Crystal	Symmetry	Functional	Remark	Result
orthorhombic MgHgSe2	Pna21	r2SCAN+rVV10 and r2SCAN	signs depend on the cell's orientation	piezoelectric stress coefficient (e15) -0.22 C/m²; piezoelectric stress coefficient (e24) -0.20 C/m²; piezoelectric stress coefficient (e31) -0.24 C/m²; piezoelectric stress coefficient (e32) -0.21 C/m²; piezoelectric stress coefficient (e33) 0.33 C/m²
tetragonal Y2CrO6	I-42m	DFT (r2SCAN)	signs depend on the cell's orientation	piezoelectric stress coefficient (e14) -0.92 C/m²; piezoelectric stress coefficient (e36) -0.25 C/m²
monoclinic KBa2P5O15	Pc	DFT (r2SCAN)	signs depend on the cell's orientation	piezoelectric stress coefficient (e11) -0.03 C/m²; piezoelectric stress coefficient (e12) -0.30 C/m²; piezoelectric stress coefficient (e13) 0.20 C/m²; piezoelectric stress coefficient (e15) 0.03 C/m²; piezoelectric stress coefficient (e24) 0.01 C/m²; piezoelectric stress coefficient (e26) -0.05 C/m²
trigonal MgRhF6	P312	r2SCAN and HSE06	signs depend on the cell's orientation	piezoelectric stress coefficient (e14) -0.36 C/m²; piezoelectric stress coefficient (e22) 0.14 C/m²
orthorhombic Sc4O4S3	Amm2	DFT (r2SCAN)	signs depend on the cell's orientation	piezoelectric stress coefficient (e15) -0.45 C/m²; piezoelectric stress coefficient (e24) -1.73 C/m²; piezoelectric stress coefficient (e31) -0.36 C/m²; piezoelectric stress coefficient (e32) -0.13 C/m²; piezoelectric stress coefficient (e33) -0.05 C/m²
orthorhombic Bi2CuScS5	Cmc21	DFT (r2SCAN)	signs depend on the cell's orientation	piezoelectric stress coefficient (e15) -1.50 C/m²; piezoelectric stress coefficient (e24) -0.10 C/m²; piezoelectric stress coefficient (e31) -0.35 C/m²; piezoelectric stress coefficient (e32) 0.06 C/m²; piezoelectric stress coefficient (e33) -1.19 C/m²
tetragonal BiAlTeCl4	I-4	r2SCAN+rVV10 and r2SCAN	signs depend on the cell's orientation	piezoelectric stress coefficient (e14) -0.01 C/m²; piezoelectric stress coefficient (e15) 0.00 C/m²; piezoelectric stress coefficient (e31) 0.07 C/m²; piezoelectric stress coefficient (e36) 0.07 C/m²
cubic Cd3ZnSe4	P-43m	r2SCAN+rVV10 and r2SCAN	signs depend on the cell's orientation	piezoelectric stress coefficient (e14) 0.19 C/m²
orthorhombic Sr2NbN3	Cmc21	DFT (r2SCAN)	signs depend on the cell's orientation	piezoelectric stress coefficient (e15) -0.20 C/m²; piezoelectric stress coefficient (e24) -0.12 C/m²; piezoelectric stress coefficient (e31) -0.42 C/m²; piezoelectric stress coefficient (e32) -0.46 C/m²; piezoelectric stress coefficient (e33) 1.09 C/m²
Cu2O3	Fdd2	DFT (r2SCAN)	signs depend on the cell's orientation	piezoelectric stress coefficient (e15) 0.18 C/m²; piezoelectric stress coefficient (e24) 0.11 C/m²; piezoelectric stress coefficient (e31) 0.37 C/m²; piezoelectric stress coefficient (e32) 0.36 C/m²; piezoelectric stress coefficient (e33) 0.06 C/m²
triclinic Mg2VWO6	P1	r2SCAN+U and HSE06	signs depend on the cell's orientation	piezoelectric stress coefficient (e11) -0.11 C/m²; piezoelectric stress coefficient (e12) -0.19 C/m²; piezoelectric stress coefficient (e13) 0.07 C/m²; piezoelectric stress coefficient (e14) -0.30 C/m²; piezoelectric stress coefficient (e15) -0.20 C/m²; piezoelectric stress coefficient (e16) 0.10 C/m²
CuSiAsS	R3m	DFT (r2SCAN)	signs depend on the cell's orientation	piezoelectric stress coefficient (e15) -0.06 C/m²; piezoelectric stress coefficient (e22) -0.12 C/m²; piezoelectric stress coefficient (e31) -0.08 C/m²; piezoelectric stress coefficient (e33) 0.05 C/m²
CsAlSiO4	Pna21	DFT (r2SCAN)	signs depend on the cell's orientation	piezoelectric stress coefficient (e15) -0.14 C/m²; piezoelectric stress coefficient (e24) -0.08 C/m²; piezoelectric stress coefficient (e31) 0.03 C/m²; piezoelectric stress coefficient (e32) -0.37 C/m²; piezoelectric stress coefficient (e33) -0.07 C/m²
AgGaSnTe4	I-4	r2SCAN+rVV10 and r2SCAN	signs depend on the cell's orientation	piezoelectric stress coefficient (e14) 0.08 C/m²; piezoelectric stress coefficient (e15) 0.10 C/m²; piezoelectric stress coefficient (e31) 0.14 C/m²; piezoelectric stress coefficient (e36) 0.18 C/m²
tetragonal BeCdGe2P4	I-4	DFT (r2SCAN)	signs depend on the cell's orientation	piezoelectric stress coefficient (e14) 0.06 C/m²; piezoelectric stress coefficient (e15) 0.00 C/m²; piezoelectric stress coefficient (e31) 0.05 C/m²; piezoelectric stress coefficient (e36) 0.10 C/m²
orthorhombic Sr2FeScO5	Cmc21	r2SCAN+U and HSE06	signs depend on the cell's orientation	piezoelectric stress coefficient (e15) 0.42 C/m²; piezoelectric stress coefficient (e24) -0.30 C/m²; piezoelectric stress coefficient (e31) 0.15 C/m²; piezoelectric stress coefficient (e32) -0.66 C/m²; piezoelectric stress coefficient (e33) 0.50 C/m²
TlSmP2Se6	P21	r2SCAN+rVV10 and r2SCAN	signs depend on the cell's orientation	piezoelectric stress coefficient (e34) -0.06 C/m²; piezoelectric stress coefficient (e36) -0.01 C/m²
CuAu-I GaAlAs2	-	DFT (r2SCAN)	signs depend on the cell's orientation	piezoelectric stress coefficient (e15) 0.15 C/m²; piezoelectric stress coefficient (e31) 0.14 C/m²
orthorhombic La4O4S3	Amm2	DFT (r2SCAN)	signs depend on the cell's orientation	piezoelectric stress coefficient (e15) 0.52 C/m²; piezoelectric stress coefficient (e24) -0.12 C/m²; piezoelectric stress coefficient (e31) 0.07 C/m²; piezoelectric stress coefficient (e32) -0.08 C/m²; piezoelectric stress coefficient (e33) 0.00 C/m²
orthorhombic GaAlO3	Pna21	DFT (r2SCAN)	signs depend on the cell's orientation	piezoelectric stress coefficient (e15) -0.57 C/m²; piezoelectric stress coefficient (e24) 0.18 C/m²; piezoelectric stress coefficient (e31) 0.03 C/m²; piezoelectric stress coefficient (e32) 0.74 C/m²; piezoelectric stress coefficient (e33) -1.03 C/m²
monoclinic Ag2HgGeTe3S	Cm	r2SCAN+rVV10 and r2SCAN	signs depend on the cell's orientation	piezoelectric stress coefficient (e31) -0.10 C/m²; piezoelectric stress coefficient (e32) -0.15 C/m²; piezoelectric stress coefficient (e33) 0.10 C/m²; piezoelectric stress coefficient (e35) -0.11 C/m²
SrTi2O5	C2	DFT (r2SCAN)	signs depend on the cell's orientation	piezoelectric stress coefficient (e34) 0.51 C/m²; piezoelectric stress coefficient (e36) 0.16 C/m²
monoclinic CaSi7N10	Pc	DFT (r2SCAN)	signs depend on the cell's orientation	piezoelectric stress coefficient (e31) 2.24 C/m²; piezoelectric stress coefficient (e32) -0.80 C/m²; piezoelectric stress coefficient (e33) 0.01 C/m²; piezoelectric stress coefficient (e35) 0.68 C/m²
tetragonal PtCrSbO6	P42nm	r2SCAN+U and PBEsol+U	signs depend on the cell's orientation	piezoelectric stress coefficient (e15) -0.08 C/m²; piezoelectric stress coefficient (e31) -0.04 C/m²; piezoelectric stress coefficient (e33) 0.09 C/m²
tetragonal ZnGaAlSe4	I-4	DFT (r2SCAN)	signs depend on the cell's orientation	piezoelectric stress coefficient (e14) 0.07 C/m²; piezoelectric stress coefficient (e15) 0.01 C/m²; piezoelectric stress coefficient (e31) 0.00 C/m²; piezoelectric stress coefficient (e36) 0.10 C/m²
wurtzite-stannite Cu2ZnSiSe4	-	DFT (r2SCAN)	signs depend on the cell's orientation	piezoelectric stress coefficient (e15) 0.00 C/m²; piezoelectric stress coefficient (e24) -0.01 C/m²; piezoelectric stress coefficient (e31) -0.04 C/m²; piezoelectric stress coefficient (e32) -0.06 C/m²; piezoelectric stress coefficient (e33) 0.06 C/m²
InSbSe	Pm	r2SCAN+rVV10 and r2SCAN	signs depend on the cell's orientation	piezoelectric stress coefficient (e11) -0.01 C/m²; piezoelectric stress coefficient (e12) -0.01 C/m²; piezoelectric stress coefficient (e13) -0.02 C/m²; piezoelectric stress coefficient (e15) -0.03 C/m²; piezoelectric stress coefficient (e24) -0.07 C/m²; piezoelectric stress coefficient (e26) 0.01 C/m²
orthorhombic ZnGeN2	-	DFT (r2SCAN)	signs depend on the cell's orientation	piezoelectric stress coefficient (e15) -0.30 C/m²; piezoelectric stress coefficient (e24) -0.27 C/m²; piezoelectric stress coefficient (e31) -0.41 C/m²; piezoelectric stress coefficient (e32) -0.42 C/m²; piezoelectric stress coefficient (e33) 0.66 C/m²
monoclinic Co3FeSe4	Cm	r2SCAN+U and HSE06	signs depend on the cell's orientation	piezoelectric stress coefficient (e15) -0.24 C/m²; piezoelectric stress coefficient (e24) 0.19 C/m²; piezoelectric stress coefficient (e31) -0.20 C/m²; piezoelectric stress coefficient (e32) 0.07 C/m²; piezoelectric stress coefficient (e33) -0.14 C/m²
tetragonal Mg2SnSiN4	I-42m	DFT (r2SCAN)	signs depend on the cell's orientation	piezoelectric stress coefficient (e14) -0.71 C/m²; piezoelectric stress coefficient (e36) -0.52 C/m²
monoclinic SrCuIrO6	C2	r2SCAN and HSE06	signs depend on the cell's orientation	piezoelectric stress coefficient (e34) -0.30 C/m²; piezoelectric stress coefficient (e36) 0.14 C/m²
monoclinic Zn3TeSe2	Cc	r2SCAN+rVV10 and r2SCAN	signs depend on the cell's orientation	piezoelectric stress coefficient (e11) 0.00 C/m²; piezoelectric stress coefficient (e12) 0.00 C/m²; piezoelectric stress coefficient (e13) -0.01 C/m²; piezoelectric stress coefficient (e15) 0.00 C/m²; piezoelectric stress coefficient (e24) 0.00 C/m²; piezoelectric stress coefficient (e26) 0.00 C/m²